Calculated properties

compound, space group, system, theory, remark, result
CaCu2O4, I41/a, -, HSEsol, -, computed smallest direct gap 2.39 eV; theoretical density 5.18 g/cm3; E_compound − E_competing phases -3 meV per atom
FeCoPt, Imm2, -, r²SCAN, -, shear modulus G 73 GPa; Young's modulus (Y) 197 GPa
Pt3Tl, P6_3/mmc, -, r²SCAN, -, total magnetic moment per atom 0.00 μB/atom
InAl2N3, Cmc2_1, -, DD-RSH-CAM with spin-orbit coupling, -, "computed smallest vertical gap relative to the band gap Eg, both from DD-RSH-CAM 0.00 eV"
Tl2Cd5Te8, I-4m2, -, r²SCAN+rVV10, -, shear modulus G 13 GPa; Young's modulus (Y) 34 GPa
Ba2Sr2Ca2H7Cl4F, Pmm2, -, HSE06, -, computed VBM–CBM gap 3.02 eV
K2Ba5F12, P1, -, r²SCAN+rVV10, -, shear modulus G 15 GPa; Young's modulus (Y) 41 GPa
Mg7Cd5O12, P-3m1, "gap: HSE06, wavelength: 589, thickness: 500", "an independent-particle absorption spectrum (r²SCAN, shifted to HSE06's gap)", -, computed absorption onset relative to the band gap 0.92 eV; n(589 nm) 2.08; birefringence at 589 nm 0.041
ScNi3Al2, P-3m1, -, r²SCAN, -, shear modulus G 68 GPa; Young's modulus (Y) 176 GPa
MgAs2O5, P-1, -, r²SCAN, -, formation energy per atom -1.76 eV per atom
Ni8RhGa, Cmmm, -, PBEsol, -, formation energy per atom -0.11 eV per atom
Cu6Se3S, Cmm2, -, r²SCAN, the magnetic order is undecided, total magnetic moment per atom 0.11 μB/atom
Li2CdSiS4, P-42_1m, -, r²SCAN, -, formation energy per atom -1.11 eV per atom
Ba2Sc8In2Si2O3, I4/mmm, -, r²SCAN, -, γ (most stable face and termination) 0.21 J/m^2; work function of the most stable termination of the lowest-energy surface 2.30 eV
Sc5Si3, P63/mcm, -, r²SCAN, -, K0 92 GPa
(110)-oriented Nb5CoGa2 surface, I4/mcm, -, r²SCAN, -, surface energy γ 2.18 J/m^2